Simulation summary

formula & symmetry & method & result \\
\hline
TiLi2 & P6/mmm & r2SCAN meta-GGA & electronic density of states near the Fermi level (within about 0.2 eV) 0.820 states/eV per atom; average electron speed at the Fermi level 3.407 10⁵ m/s; polarization-averaged intraband plasma energy 4.298 eV; free-carrier plasma energy in the ab plane 3.200 eV; c-axis Drude plasma frequency 5.910 eV; orientationally averaged ρλ figure of merit 10.80 10⁻¹⁶ Ω m² \\
tetragonal Mo$_2$PtTi$_2$ & I4/mmm, #139 & WC & calculated band-gap energy 0.00 eV \\